Calculated properties

r2SCAN predicts that PbLaRhTiO6 [Pc] has a shear modulus of 68 GPa and a Young's modulus E of 183 GPa.

r2SCAN predicts that hexagonal Ta4Ga2C3 [#194] has a shear modulus of 133 GPa and a Young's modulus E of 331 GPa.

r2SCAN predicts that rhombohedral W2Re5Fe6 [#166] has a shear modulus of 104 GPa and a Young's modulus E of 272 GPa.

r²SCAN+rVV10 gives Bi3NbMoO8Cl4 [P21/m] a shear modulus of 32 GPa and a Young's modulus E of 79 GPa.

r²SCAN+rVV10 gives rhombohedral CdGa4Sb4Se [#160] a shear modulus of 30 GPa and a Young's modulus E of 76 GPa.

r2SCAN gives BaRuO3 [Pn-3] a shear modulus of 60 GPa and a Young's modulus E of 157 GPa.

r2SCAN gives cubic ThCu4Ag [#216] a shear modulus of 45 GPa and a Young's modulus E of 121 GPa.

r2SCAN gives cubic Nb3Rh4Sb4 [#215] a shear modulus of 39 GPa and a Young's modulus E of 107 GPa.

r²SCAN+U+rVV10 gives rhombohedral SrNi4O8 [#166] a shear modulus of 54 GPa and a Young's modulus E of 137 GPa.

r2SCAN gives tetragonal Ni5Sn12 [#123] a shear modulus of 35 GPa and a Young's modulus E of 92 GPa.

r²SCAN+U predicts that orthorhombic Bi2Mg8O11 [#39] has a shear modulus of 70 GPa and a Young's modulus E of 172 GPa.

r²SCAN+rVV10 predicts that BiCuI4 [P4122] has a shear modulus of 10 GPa and a Young's modulus E of 26 GPa.